According to r²SCAN, RaSrHfO4 [C2/m] has a crystal density of 8.00 g/cm3, an E_compound − E_competing phases of 56 meV/atom and a cohesive energy of the solid of 6.34 eV per atom.
At the r²SCAN level, Ta3Co2Ni4Ga3 [No. 139] shows a highest magnetic moment on any atom of 1.41 Bohr magnetons, a spontaneous magnetization of 0.00 T, an absolute spin polarisation at the Fermi level of 0.0 % and a ferromagnetic stabilization energy relative to the lowest competing magnetic order of -15 meV per magnetic atom.
According to r²SCAN, Ag2ZnSnS4 [I-42m] (no spin) has a volume per atom of 22.9 A^3/atom.
According to PBE0, cubic perovskite CsHgF3 [No. 221] has a formation enthalpy of -2.09 eV per atom.